Simulation summary

HSE06 run on LaCuGa(10-10) in P-62m, 6.1 Å thick film finished: density of states within about 0.2 eV of the Fermi level = 0.663 states/eV per atom
vdW-DF3-opt1 run on Ta5Rh4Pt in P4/mmm finished: density of states within about 0.2 eV of the Fermi level = 0.726 states/eV per atom
r²SCAN run on W6Mo(001) in Fmmm, 15.6 Å thick film finished: density of states within about 0.2 eV of the Fermi level = 0.597 states/eV per atom
r²SCAN run on Ni7Ge2Si(100) in I4/mmm, 3.6 Å thick film finished: density of states within about 0.2 eV of the Fermi level = 0.928 states/eV per atom
LDA run on Sc6Zn5Sn(010) in Cmmm, 7.1 Å thick film finished: density of states within about 0.2 eV of the Fermi level = 1.011 states/eV per atom
LDA run on Y3Sn7 in Cmmm finished: density of states within about 0.2 eV of the Fermi level = 0.399 states/eV per atom
PBEsol+SOC run on PdAg2 in I4/mmm finished: density of states within about 0.2 eV of the Fermi level = 0.376 states/eV per atom, mean Fermi velocity = 8.471 10⁵ m/s
r²SCAN run on Hf3Rh2PdAl3 in P-62m finished: density of states within about 0.2 eV of the Fermi level = 0.430 states/eV per atom